First-principles data

Formula, Symmetry, Case, Theory, Remark, Result
Ca2NbN3, C2/c, "(001) surface, 5.3 Å film", PET-MAD-S 1.6 (machine-learned potential), -, specific surface energy 1.42 J m⁻²
Au2GaSn2, "Cmc21, #36", "(010) face, 19.4 Å thick layer", r2SCAN, -, calculated electronic band gap 0.00 eV
Ti2VO6, "P42/mnm, #136", "neutral vacancy on the vanadium sublattice (v_V), 36-atom supercell, elemental reference states", r2SCAN, -, formation energy E_f 9.28 eV
RbLaMo2O8, P4/nnc, "Ba substituting for Rb, 1 in 4", PBEsol, -, substitution energy -0.97 eV
MnFe2Ni3, "C2/m, #12", "(100) face, 14.9 Å thick layer", r2SCAN+rVV10, -, net magnetic moment μ 1.98 Bohr magnetons per atom
Ta4W3Mo4, "C2/m, #12", -, EAM (force field), without LO-TO splitting, maximum zone-center phonon frequency (no LO-TO splitting) 242 1/cm
Ta2MoGa, "P4/mmm, #123", -, HSE06, -, electronic density of states near the Fermi level (within about 0.2 eV) 0.443 states/eV per atom; average Fermi velocity 4.362 10⁵ m/s
dittmarite-type KH2NiPO5, -, -, HISS, -, net magnetic moment μ 0.20 Bohr magnetons per atom
La3ScZn4, "P4/mmm, #123", "(110) face, 12.3 Å thick layer", HSE03, doubtful: it includes the strain energy of another functional's geometry, specific surface energy 0.83 J m⁻²
zinc blende gallium mononitride, -, "substitutional Sc on the Ga site (Sc_Ga), 1/16 substitution", PET-OMat-S (machine-learned potential), -, substitution energy -1.80 eV
AgZnGaSe3, "Cm, #8", "neutral Zn-on-Ga antisite (Zn_Ga), 36-atom supercell, elemental reference states", PBEsol, -, formation energy E_f 0.30 eV
CuHg2AlS4, "I-4, #82", -, HSE06, -, C44 35.45 GPa; Poisson's ratio (Voigt–Reuss–Hill average) 0.322; longitudinal sound velocity v_l (polycrystalline) 4.069 km s⁻¹; S-wave velocity of the polycrystalline material 2.084 km s⁻¹; Debye temperature from elastic constants 248.1 K